DFT results

compound  case  method  remark  quadrupole coupling C_Q of ⁶⁷Zn [MHz]
amorphous InGaZnO4 of low density (5.24 g/cm³)  Zn atom (bonded to 4 O; 3.63 Å from the defect) at an O vacancy (charge +2; the missing O was bonded to 2 Ga and 1 Zn; nearest metals Zn at 2.8 Å, Ga at 3.0 Å, Ga at 3.1 Å, Ga at 3.1 Å and Zn at 3.1 Å)  LAK on r²SCAN geometries  such values missed their lab check; a learned potential made the glass; includes a lasting rearrangement of the glass  24.5